First-principles data

ωB97M-V//r2SCAN+rVV10 predicts that the reaction O-[C3H9Si]* + HfCp2Cl2 → O-Hf(C5H5)2Cl* + [C3H9Si]Cl (HfCp2Cl2 = dichlorobis(cyclopentadienyl)hafnium) at a full inhibitor layer of (dimethylamino)trimethylsilane (bound by SiMe3(NMe2) + H* → SiC3H9* + C2H7N; 2.8 per nm²), less one molecule per cell, on amorphous SiO₂ with 4.1×10¹⁴ OH/cm² (1.45 nm² of surface per supercell) (remark: not checked against measurements; one patch of a glass that a learned potential made; the slab has a lower form) has an E(adsorbed products) − E(separated reactants) of 0.67 eV and an overall energy change of reaction from isolated reactants to isolated products of -0.27 eV.
rev-vdW-DF2//r2SCAN+rVV10 gives the reaction MoO2Cl2 → MoO2Cl* + Cl* at a full inhibitor layer of 3-hexyne (bound by hexyne → C6H9* + ½ H2; 3.2 per nm²), less one molecule per cell, on clean Ru(0001) (1.57 nm² of surface per supercell) (remark: not checked against measurements) an E(adsorbed products) − E(separated reactants) of -2.24 eV.
optB88-vdW//rev-vdW-DF2 gives decomposition of adsorbed CCHCHCHCCHO to adsorbed CCHCHCHC and adsorbed HCO on the Ir(211) surface (remark: not checked against measurements) a reaction energy for separately adsorbed reactants and products of -0.64 eV.
r2SCAN+rVV10//rev-vdW-DF2 gives the loss of one Cl atom from adsorbed CoCl₂ to the Co/Si-terminated CoSi₂(110) surface, leaving CoCl* and Cl* (remark: this method puts whole depositions too far uphill) a reaction energy for separately adsorbed reactants and products of -1.00 eV.
optB88-vdW//r2SCAN+rVV10 predicts that the reaction N-[C3H7Cl2Si]* + MoO2Cl2 → N-MoOCl2(O[C3H7Cl2Si])* at a full inhibitor layer of trichloro(propyl)silane (bound by Si(nPr)Cl3 + H* → SiC3H7Cl2* + HCl; 2.6 per nm²), less one molecule per cell, on a-Si₃N₄ with 4.3 NH₂/nm² and 4.3 NH/nm² (1.16 nm² of surface per supercell) (remark: not checked against measurements; its edge-sharing tetrahedra may be unusually reactive; one patch of a glass that a learned potential made; the slab has a lower form) has an E(adsorbed products) − E(separated reactants) of -0.45 eV.
RPBE//rev-vdW-DF2 gives the bond scission of adsorbed SiCl₂CH₃ that gives SiClCH₃* and Cl* on copper (111) (remark: not checked against measurements) a reaction energy for separately adsorbed reactants and products of 0.13 eV.
rev-vdW-DF2 predicts that the dissociation of adsorbed SiH₃CH₃ into adsorbed CH₃ and SiH₃ on the Si-terminated (112) surface of tetragonal WSi₂ (remark: not checked against measurements) has a reaction energy for separately adsorbed reactants and products of -1.20 eV.
RPBE//rev-vdW-DF2 predicts that the reaction AlH3(N(CH3)3)* → AlH2(N(CH3)3)* + H* on Mo(110) (remark: this method puts whole depositions too far uphill) has a reaction energy for separately adsorbed reactants and products of -0.16 eV.
RPBE//rev-vdW-DF2 predicts that the reaction HCl* + O* → OH* + Cl* on Al-terminated γ-TiAl(110) (remark: not checked against measurements) has a reaction energy for separately adsorbed reactants and products of -0.40 eV.
rev-vdW-DF2 gives the reaction Co(CO)2* → Co(CO)* + CO* on Al/Co-terminated CoAl(110) (remark: this method puts whole depositions too far uphill) a reaction energy for separately adsorbed reactants and products of 0.15 eV.
r2SCAN+rVV10//rev-vdW-DF2 gives the loss of one F atom from adsorbed AlFI₂ to the Al/Rh-terminated RhAl(110) surface, leaving AlI₂* and F* (remark: this method puts whole depositions too far uphill; a bond is so stretched that an adsorbate may be little more than its pieces; a pose with a barely broken bond is lower) a reaction energy for separately adsorbed reactants and products of 1.44 eV.
r2SCAN+rVV10 predicts that the reaction B-O + NH3 → B-NH2 + H-O of one molecule with one B-O bond in B/P co-doped amorphous silica (3 B and 2 P per 14 Si, Si₂₈B₆P₄O₇₅ supercell) (at one 1.37 Å bond between the attacked B (bonded to 3 O) and the leaving O (bonded to 1 B and 1 Si, bond angle 144°), selected for its low transition state) (remark: this method missed its lab check on reaction energies; the glass is a bond-switching model) has an E(product) − E(empty glass) − E(free molecule) of 0.23 eV.
r2SCAN+rVV10 gives the reaction SiH3(NiPr2) → SiH2(NiPr2)* + H* (SiH3(NiPr2) = (diisopropylamino)silane) on clean W(110) (1.13 nm² of surface per supercell) (remark: not checked against measurements; other bonds change too) an E(adsorbed products) − E(separated reactants) of -4.10 eV.
RPBE//rev-vdW-DF2 gives the reaction Ti(N(CH3)2)3(Cp)* + H* → Ti(N(CH3)2)2(Cp)* + HN(CH3)2* on Si-terminated C49-TiSi2(021) (axes a < c < b) (remark: this method puts whole depositions too far uphill) a reaction energy for separately adsorbed reactants and products of -0.47 eV.
RPBE//rev-vdW-DF2 predicts that the elementary step CH₃CH* + * → CH₃* + CH* on Al-terminated RuAl(100) (remark: not checked against measurements) has a reaction energy for separately adsorbed reactants and products of 0.15 eV.
ωB97M-V//r2SCAN+rVV10 predicts that the etch step (*O)(*Si)(*SiH)SiH + H2O2(g) → (*O)(*Si)SiH(OH) + *SiH(OH) (H2O2 breaking the Si-Si dimer bond; O inserted in one of its back bonds) on Si(100)-(2×1) passivated with one H per dimer atom (two per dimer) (periodic surface cell, 1.18 nm² in area) (remark: not checked against measurements) has an E(product) − E(separated reactants) of -5.84 eV.
r2SCAN+rVV10 gives the reaction Ta-O + NH3 → Ta-NH2 + H-O of one molecule with one Ta-O bond in amorphous Ta2O5 (at one 2.04 Å bond picked for a low transition state, with the attacked Ta bonded to 6 O, and the leaving O to 2 Ta at an angle of 110° to the bond) (remark: this method missed its lab check on reaction energies; a learned potential made the glass; other bonds change too; the search is unsure in glasses with a metal; the attacked bond doesn't fully break) an E(product) − E(empty glass) − E(free molecule) of -0.08 eV.
RPBE//rev-vdW-DF2 gives COH* dissociation to CO* and H* on NiSi(010) with mixed Ni/Si termination (indexed with b < a < c) (remark: not checked against measurements) a reaction energy for separately adsorbed reactants and products of -0.83 eV.
optB88-vdW//r2SCAN+rVV10 gives the reaction O-H* + Ru(EtCp)2 → O-Ru(EtCp)* + EtCpH (Ru(EtCp)2 = bis(ethylcyclopentadienyl)ruthenium) at a full inhibitor layer of butanethiol (bound by BuSH + OH* → C4H9S* + H2O; 3.3 per nm²) on amorphous HfO2 with 6.7 OH per nm² (1.19 nm² cell) (remark: not checked against measurements; one patch of a glass that a learned potential made; the separated products may be too high) an overall energy change of reaction from isolated reactants to isolated products of 0.85 eV.
HSE06-D3(BJ)//r2SCAN+rVV10 predicts that the reaction O-H* + HfCl4 → O-HfCl3* + HCl at a full inhibitor layer of (dimethylamino)trimethylsilane (bound by SiMe3(NMe2) + H* → SiC3H9* + C2H7N; 2.5 per nm²) on a-Si₂N₂O with mixed termination (1.7 NH₂ + 3.4 OH + 3.4 NH per nm²) (1.18 nm² of surface per supercell) (remark: not checked against measurements; its edge-sharing tetrahedra may be unusually reactive; one patch of a glass that a learned potential made; the slab has a lower form) has an overall energy change of reaction from isolated reactants to isolated products of 0.84 eV.
RPBE//rev-vdW-DF2 predicts that the reaction Mo((CH3)3CN)2(N(CH3)2)(NH)* → Mo((CH3)3CN)2(NH)* + N(CH3)2* on Mo/N-terminated β-Mo2N(001) (remark: this method puts whole depositions too far uphill; the program warned about an electronic state) has a reaction energy for separately adsorbed reactants and products of -0.03 eV.
HSE06-D3(BJ)//r2SCAN+rVV10 gives the reaction Ge (adatom) + Si (top layer) → Ge (top layer) + Si (adatom) (an adatom's exchange into the top layer) on clean Si(001)-2×1 with +1.5% in-plane biaxial strain (slab model with a 2.44 nm² lateral cell) (remark: not checked against measurements; a bare dimer is flat rather than buckled in some state; its electronic state is in doubt; on this stretched face a flat dimer may be lower) an energy of the products relative to the reactants of 0.23 eV.
r2SCAN+rVV10 predicts that the reaction Al-O + HBr → Al-Br + H-O of one molecule with one Al-O bond in amorphous-phase Al₂O₃ (at a typical 1.79 Å bond making Al–O–Al angles of 125° and 134°, target Al bonded to 4 O, leaving O to 3 Al) (remark: this method missed its lab check on reaction energies; a learned potential made the glass; other bonds change too; the search is unsure in glasses with a metal; the molecule falls apart with no barrier) has an E(product) − E(empty glass) − E(free molecule) of 3.19 eV.
optB88-vdW//rev-vdW-DF2 gives the reaction cyclo[C(CCH)CCHCHCH]* → cyclo[C(C)CCHCHCH]* + CH* on Al/Ni-terminated NiAl(110) (remark: not checked against measurements) a reaction energy for separately adsorbed reactants and products of 0.66 eV.